Within PET-OMat-S (machine-learned potential), a neutral Ag-on-S antisite in NaAg3HfS4 [P-43m] (36-atom cell, from the pure elements) is found to have a formation energy of 3.1 eV.
Pd<sub>Au</sub> (5-fold site) in LaAu<sub>3</sub>In<sub>4</sub> [P4/mmm, #123] (1 in 12) was studied in r2SCAN+SOC (remark: doubtful: it includes the strain energy of another functional's geometry), where its substitution energy equals -0.1 eV.
Within vdW-DF2, AuAg<sub>3</sub>In(11-20) [R3m, #160] (10.4 Å film) is found to have a vacuum work function of 4.5 eV.
Within PET-OMat-S (machine-learned potential), Fe<sub>4</sub>Co<sub>4</sub>Ni<sub>5</sub> [I4/m, #87] is found to have a lowest zone-centre optic mode frequency (negative when imaginary) of 109.0 1/cm.
Within vdW-DF, the (101) surface of La4Y4Sc [I4/mmm] (9.1 Å film) is found to have an average DOS within approximately ±0.2 eV of the Fermi level of 2.195 states/eV per atom.
Within DFT (PBEsol), Au3Ag4Sn2 [C2/m] is found to have an average DOS within approximately ±0.2 eV of the Fermi level of 0.322 states/eV per atom, a Voigt–Reuss–Hill shear modulus of 24.18 GPa, a Hill Young's modulus E<sub>H</sub> of 67.78 GPa, a Poisson's ratio (Hill) of 0.402, a polycrystalline longitudinal sound velocity of 3.381 km/s and a v<sub>t</sub> (polycrystal) of 1.372 km/s.
Within r2SCAN meta-GGA, neutral Vac<sub>S</sub> (site 1 of 2) in CdS [P6<sub>3</sub>mc, #186] (32-atom cell) is found to have an average nearest-neighbor outward relaxation at the defect site of -0.324 angstrom and a largest host-atom relaxation distance of 0.691 angstrom.
NaCd2InS4 [I-42m] was studied in DFT (PBEsol), where its lowest zone-centre optic mode frequency (negative when imaginary) equals 60.22 1/cm.
Cs<sub>4</sub>RuO<sub>4</sub>(001) [I4/m, #87] (5.9 Å film) was studied in DFT (PBEsol) (remark: not the ground state), where its IP equals 1.8 eV.
Within MACE-MPA-0 (machine-learned potential), RbLiWO<sub>4</sub>(100) [I-4, #82] (8.6 Å film) is found to have a surface formation energy of 0.4 J/m^2.
Within PET-OMat-S (machine-learned potential), Cu substituting for Zn (site 4 of 4) in Hg3Zn4Te7 [Cm] (1 in 12) is found to have a substitution energy of 0.8 eV.
Within DFT (PBEsol), the (10-10) surface of IrZnGa [P-62m] (14.4 Å film) is found to have a vacuum work function of 4.7 eV.
Within r2SCAN meta-GGA, Ta<sub>4</sub>Co<sub>7</sub>IrAl<sub>4</sub> [Fd-3m, #227] (far pair) is found to have a shortest Ir···Ir pair distance d<sub>min</sub> of 5.173 angstrom.
Within DFT (PBEsol), Sc<sub>5</sub>Co<sub>2</sub>In<sub>4</sub>(100) [Pbam, #55] (3.7 Å film) is found to have an average DOS within approximately ±0.2 eV of the Fermi level of 1.082 states/eV per atom, a spin polarisation near the Fermi level of 9.32 % and a maximum site-projected spin moment of 0.660 Bohr magnetons.
Within r2SCAN meta-GGA, Rb<sub>2</sub>CuAuCl<sub>2</sub>Br<sub>4</sub>(100) [I4/mmm, #139] (7.4 Å film) is found to have an IP of 6.3 eV.
Neutral Vac<sub>Ti</sub> in Ba<sub>3</sub>Ti<sub>2</sub>PbO<sub>9</sub> [Amm2, #38] (30-atom cell, from the pure elements) was studied in HSE06 hybrid DFT (remark: doubtful: it includes the strain energy of another functional's geometry), where its formation energy equals 16.8 eV.
Within PET-MAD-S 1.6 (machine-learned potential), AuCu<sub>2</sub>Sn<sub>3</sub>(10-10) [P-3m1, #164] (10.9 Å film) is found to have a surface formation energy of 0.8 J/m^2.
A neutral Ar interstitial in Ba4Cu3O6Se [Im-3m] (28-atom cell) was studied in LDA+U, where its average DOS within approximately ±0.4 eV of the Fermi level equals 0.183 states/eV per atom.
Within DFT (PBEsol), CaIrIn<sub>4</sub>(001) [Pmma, #51] (14.9 Å film) is found to have a surface formation energy of 0.9 J/m^2.
Hf<sub>2</sub>Co<sub>3</sub>Si<sub>4</sub> [P2<sub>1</sub>/c, #14] was studied in r2SCAN-L, where its average DOS within approximately ±0.4 eV of the Fermi level equals 0.467 states/eV per atom.
A neutral Se vacancy (site 5 of 6) in Cd7ZnS2Se6 [Pm] (32-atom cell) was studied in r2SCAN meta-GGA, where its computed largest E<sub>g</sub> near the Fermi energy equals 1.290 eV and its computed ε(lowest unoccupied) − ε(highest occupied) equals 1.290 eV.
A (001) film of Ba4PbAt4 (about 11 Å thick (on the ordered crystal's own axes), with I for the outermost At) was studied in r2SCAN meta-GGA, where its IP equals 3.1 eV.
Within DFT (PBEsol), In4GaAs3Sb2 [Cm] is found to have a Voigt–Reuss–Hill shear modulus of 25.42 GPa, a Hill Young's modulus E<sub>H</sub> of 65.41 GPa, a Poisson's ratio (Hill) of 0.286, an empirically estimated Vickers hardness of 3.839 GPa, a polycrystalline longitudinal sound velocity of 3.882 km/s and a v<sub>t</sub> (polycrystal) of 2.124 km/s.
Within PET-OMat-S (machine-learned potential), the (10-10) surface of NiGe [P6/mmm] (10.0 Å film) is found to have a surface formation energy of 1.3 J/m^2.